## a bilayer of α-In2Se3 (fourfold side up) on α-In2Se3 (fourfold side down) with its upper layer shifted 5/12 of the cell's long diagonal from AbBcA AbCcA stacking, sites lettered from the bottom, anions in capitals, AbBcA BcAaB is at 1/3
r2SCAN+rVV10 results
remark: not checked against measurements
energy relative to AbBcA BcAaB stacking: 11.54 meV per unit cell
spacing of the atomic planes bounding the van der Waals gap: 3.097 angstrom

## bilayer of α-In2Se3-type Ga2Se3 (fourfold side up) on α-In2Se3-type Ga2Se3 (fourfold side down) with its upper layer shifted 5/12 of the cell's long diagonal from AbBcA AbCcA stacking, sites lettered from the bottom, anions in capitals, AbBcA BcAaB is at 1/3
r2SCAN+rVV10 results
remark: not checked against measurements
energy relative to AbBcA BcAaB stacking: 10.14 meV per unit cell
spacing of the atomic planes bounding the van der Waals gap: 3.267 angstrom